Computed values

- aluminum-doped tetragonal Hf0.5Zr0.5O2 (space group P42/nmc) with Al on 6.25% of its cation sites and compensating vacancies on 1.56% of its O sites, -1% biaxial strain relative to the polar phase's (111) plane, lowest-energy orientation for this phase, one Hf15Zr15Al2O63 SQS cell: r²SCAN+rVV10 (remark: the tetragonal cell is distorted, and is tetragonal only on average) density 7.986 g cm⁻³, effective polar phonon wavenumber 230 1/cm
- amorphous In-Ga-Zn-O (In:Ga:Zn = 1:1:4), Zn atom (bonded to 4 O; 2.04 Å from the defect) at an O vacancy (charge +2; the missing O was bonded to 4 Zn; nearest metals Zn at 2.0 Å, Zn at 2.1 Å, Zn at 2.2 Å, Zn at 2.8 Å and Zn at 3.3 Å): HSE06 on r²SCAN geometries (remark: such values missed their lab check; a learned potential made the glass) QCC C_Q for Zn-67 -14.7 MHz
- cleavage of the GeFCl–F bond in gas-phase GeF2Cl: r²SCAN-D4//ωB97X-D3(BJ) (remark: not checked against measurements) bond dissociation energy D_0 3.22 eV
- amorphous SiO2 with 4.1 OH/nm², tetrakis(dimethylamido)hafnium adsorbed on a full inhibitor layer of 2,2,6,6-tetramethyl-3,5-heptanedione (enol) (bound by Hthd + OH* → C11H19O2* + H2O; 1.4 per nm²), lateral cell area: 1.45 nm²: r²SCAN+rVV10 (remark: not checked against measurements; one patch of a glass that a learned potential made; the reference layer relaxed to a lower form; the slab has a lower form) adsorption energy for molecular (undissociated) adsorption, negative if favourable -0.90 eV
- bare W(110) surface, reaction [C2H5O]* + Hf(MeCp)2Me(OMe) → Me* + [C2H5O]Hf(MeCp)2(OMe) (Hf(MeCp)2Me(OMe) = methoxo(methyl)bis(methylcyclopentadienyl)hafnium) at a full inhibitor layer of ethanol (bound by EtOH → C2H5O* + ½ H2; 6.7 per nm²), lateral cell area: 1.48 nm²: r²SCAN+rVV10 (remark: an inhibitor lifts off the surface, over an unknown barrier; includes a rearrangement of the surface) Bader net atomic charge of the reacting W at the saddle point -0.03 e, Bader net atomic charge of the reacting O at the saddle point -1.22 e, Bader net atomic charge of the reacting Hf at the saddle point 2.42 e, Bader net atomic charge of the reacting C at the saddle point -0.43 e
- anatase TiO2 supercell of 8 formula units with 2 Y and 1 Mo substituting for Ti, lowest-energy configuration found, zero stress, space group P1: r²SCAN+rVV10 (remark: not checked against measurements; the anatase cell is partly reconstructed) average length of the bonds to titanium 1.927 Å, CN_eff(Ti) 5.5, average length of the bonds to yttrium 2.297 Å, CN_eff(Y) 6.6, average length of the bonds to molybdenum 1.841 Å, CN_eff(Mo) 4.9
- HBr adsorbed on fluorinated β-Ga2O3(010) with 2.9 terminal and 8.7 bridging F per nm², undissociated, 0.73 molecules/nm²: rev-vdW-DF2//r²SCAN+rVV10 (remark: not checked against measurements; the surface is metastable, as it has a lower form; at best metastable, as a reacted form is lower in r2SCAN+rVV10) Ead (negative values indicate attraction to the surface) -0.61 eV
- YAuGe [P63mc], r2SCAN-optimized geometry: r²SCAN + Boltzmann transport with a constant mean free path (remark: not checked against measurements) transverse orbital magnetoresistance Δρ/ρ at Bλ = 100 T nm (averaged over three axes) 3.1 %, transverse orbital magnetoresistance Δρ/ρ at Bλ = 1000 T nm (averaged over three axes) 120 %, three-axis-averaged longitudinal orbital magnetoresistance at Bλ = 100 T·nm 0.51 %, three-axis-averaged longitudinal orbital magnetoresistance at Bλ = 1000 T·nm 8.0 %
- Ca–Sb pair (neutral atoms, isolated), lowest of the calculated electronic states: scalar-relativistic r²SCAN energy difference ΔE between the second-lowest and lowest electronic configurations found at a separation of 0.25 Å 0.53 eV, energy difference ΔE between the second-lowest and lowest electronic configurations found at a separation of 0.4 Å 0.21 eV, energy difference ΔE between the second-lowest and lowest electronic configurations found at a separation of 0.45 Å 0.27 eV, energy difference ΔE between the second-lowest and lowest electronic configurations found at a separation of 0.5 Å 0.43 eV, energy difference ΔE between the second-lowest and lowest electronic configurations found at a separation of 0.6 Å 0.30 eV, energy difference ΔE between the second-lowest and lowest electronic configurations found at a separation of 0.8 Å 0.38 eV
- the gas-phase reaction Bi(NMe2)3 + NH3 → Bi(NH2)(NMe2)2 + HNMe2: ωB97M-V//PBE0-D3(BJ) (remark: not checked against measurements) ΔH(298 K) of reaction 3.6 kJ/mol, Gibbs energy change on reaction at 298 K and 1 bar -6 kJ/mol, Gibbs energy change on reaction at 500 K and 1 bar -13 kJ/mol, Gibbs energy change on reaction at 700 K and 1 bar -21 kJ/mol
- the reaction SiH2I2* → SiH2I* + I* on Si-terminated NbSi2(10-12): harmonic transition-state theory on optB88-vdW//rev-vdW-DF2 (remark: the same calculation in rev-vdW-DF2 missed its lab check on barriers; it probably has a faster way to split) log10 of the reactive sticking coefficient at 300 °C 0.0
- bare rutile SnO2(110), ordered monolayer of the thiol C12H26S (R-SH → RS* + H*, R = dodecyl, H* on a surface anion), 2.33 molecules per nm², 1 per cell: rev-vdW-DF2 (remark: this kind of calculation missed its lab check; sensitive to the slab's thickness) d_SAM (top uncoated-surface atom to top adsorbate atom, excl. H) 7.3 Å
- free-standing (100) film of 6 cation layers cut from body-centred tetragonal (P42/mnm) GaN, Miller indices referred to a 5.5 × 5.5 × 3.2 Å cell, 2×1 surface cell, 2 H2O adsorbed per 35 Å² cell on each surface: r²SCAN+rVV10 (remark: not checked against measurements) surface stress f along the 6.38 Å cell axis (f > 0 for tension) 1.39 N/m, surface stress σs perpendicular to the 6.38 Å cell vector (negative if compressive) 1.68 N/m, shear surface stress along the 6.38 Å cell edge (absolute value) 0.00 N/m
- amorphous In-Ga-O with In:Ga = 1:1, Ga atom (neighbours O at 1.81, 1.84 and 1.92 Å; H at 1.60 Å; nearest metal Ga at 2.93 Å; 1.6 Å from the defect) at an O vacancy holding two H (charge 0; as two H on metals; the missing O was bonded to 1 In and 2 Ga; nearest metals Ga at 1.8 Å, In at 2.1 Å, Ga at 2.9 Å, Ga at 3.0 Å and Ga at 3.3 Å): r2SCAN (remark: not checked against measurements; a learned potential made the glass; includes a lasting rearrangement of the glass; with the core hole its sign may differ) ΔEB(Ga 1s, initial state) with respect to the pristine-film Ga average -0.07 eV, defect-induced initial-state shift in the Ga 1s binding energy of the same atom 0.20 eV
- F-Si(100) surface (2×1, 1 F on each dimer atom), etch step (*Si)2(*SiF)SiF + HCl(g) → (*Si)2SiClF + *SiHF (HCl breaking the Si-Si dimer bond), periodic slab with a lateral area of 1.18 nm²: RPBE//r²SCAN+rVV10 (remark: r2SCAN+rVV10 missed its lab check on barriers) activation energy from the adsorbed state 1.53 eV, E(TS) − E(separated reactants) 1.69 eV, energy barrier for the reverse reaction 2.06 eV, largest energy rise from any state to a later one on the reaction profile (overall barrier) 1.69 eV
- clean AlAs(110) surface, reaction Si (adatom) + Al (top layer) → Si (top layer) + Al (adatom) (an adatom's exchange into the top layer), 1.36 nm² slab cell: RPBE//r²SCAN+rVV10 (remark: not checked against measurements) energy of the products relative to the reactants -0.12 eV